First-principles data

an O vacancy near the interface of amorphous Al2O3 on amorphous InGaZnO4, 1.4 Å into the amorphous Al2O3 from interface 2, at a site bonded to 3 Al
functional: HSE06
remark: one site in one model; a metastable level; this method missed its lab check; includes rebonding
E − EV of amorphous InGaZnO4 for the vertical 0 → +1 transition: 0.60 eV
E_relax after vertical transition (0 → +1): 2.02 eV
configuration-coordinate difference ΔQ between the +1 and 0 charge states: 7.8 amu^½ Å

near-interfacial H_i defect in an a-HfO2/a-InGaZnO4 stack, 1.9 Å inside a-InGaZnO4 from interface 1, O coordination number 1 (q = +1) and 1 (q = -1)
functional: HSE06
remark: one site in one model; one charge is only metastable; the glass itself may hold the carrier; the H stays a proton, with its electrons on the stack's own atoms; a charge may be bound only by the small cell; this method missed its lab check; includes rebonding
E − EV of amorphous InGaZnO4 for the vertical -1 → 0 transition: 1.76 eV
E_relax after vertical transition (-1 → 0): 1.27 eV
configuration-coordinate difference ΔQ between the 0 and -1 charge states: 7.9 amu^½ Å

O vacancy in the vicinity of the a-InGaZnO4/a-SiO2 interface, d = 4.2 Å from interface 1 into a-InGaZnO4, first shell 1 Ga / 2 In
functional: HSE06
remark: one site in one model; one charge is only metastable; the glass itself may hold the carrier; a nearby site is lower; a lower state of another sort isn't counted; a lower structure may be missing; this method missed its lab check; includes rebonding
E − EV of amorphous InGaZnO4 for the vertical +1 → +2 transition: 1.58 eV
E_relax after vertical transition (+1 → +2): 1.21 eV
configuration-coordinate difference ΔQ between the +2 and +1 charge states: 14.0 amu^½ Å